DFT results

formula; space group; system; method; result
NbGa2; P6/mmm; -; PBEsol; "mean density of states in a window of roughly ±0.2 eV centred on EF 0.518 states/eV per atom; Fermi velocity averaged over the Fermi surface 4.583 10⁵ m/s; Hill-averaged shear modulus GH 39.05 GPa; VRH-averaged elastic modulus E 107.4 GPa; elastic stiffness constant C11 167.9 GPa; elastic stiffness constant C12 148.7 GPa"
CdIn2; Fm-3m, cubic; -; PBEsol; "mean density of states in a window of roughly ±0.2 eV centred on EF 0.381 states/eV per atom; Hill-averaged shear modulus GH 6.16 GPa; VRH-averaged elastic modulus E 17.63 GPa; elastic stiffness constant C11 50.02 GPa; elastic stiffness constant C12 38.98 GPa; elastic stiffness constant C44 6.63 GPa"
BaZn; Pm-3m, cubic; with the lattice vectors of BaCd; LDA; "mean density of states in a window of roughly ±0.2 eV centred on EF 0.777 states/eV per atom; Fermi velocity averaged over the Fermi surface 5.910 10⁵ m/s"
PtCu2Al; Fm-3m; on the lattice of ZrCu2Al; r2SCAN; "mean density of states in a window of roughly ±0.2 eV centred on EF 0.336 states/eV per atom; Fermi velocity averaged over the Fermi surface 10.17 10⁵ m/s; elastic stiffness constant C11 71.64 GPa; elastic stiffness constant C12 97.66 GPa; elastic stiffness constant C44 55.07 GPa"
NaTl-type LiZn; -; [001], [110] shear strain component = +1.8%; r2SCAN; "mean density of states in a window of roughly ±0.2 eV centred on EF 0.293 states/eV per atom; Fermi velocity averaged over the Fermi surface 10.64 10⁵ m/s; unscreened plasma energy averaged over polarisation directions 8.101 eV; product of resistivity and electron mean free path, averaged over directions 8.408 10⁻¹⁶ Ω m²; energy relative to the unstrained structure 0.565 meV atom⁻¹; shear component of the stress tensor 0.781 GPa"
Nb2TiC3; P-3m1, trigonal; -; PBE; mean density of states in a window of roughly ±0.2 eV centred on EF 0.336 states/eV per atom
hcp Ru; P63/mmc; -; LDA; "mean density of states in a window of roughly ±0.2 eV centred on EF 0.771 states/eV per atom; Fermi velocity averaged over the Fermi surface 6.747 10⁵ m/s"
B1 tantalum monocarbide; -; under 8 GPa pressure; revTPSS; "mean density of states in a window of roughly ±0.2 eV centred on EF 0.300 states/eV per atom; Fermi velocity averaged over the Fermi surface 10.03 10⁵ m/s"